Ga4AlP3As2 in R3m, -3% biaxial strain in the (10-10) plane by PBEsol => lowest optical phonon frequency at Γ (imaginary shown as negative) 43.08 cm-1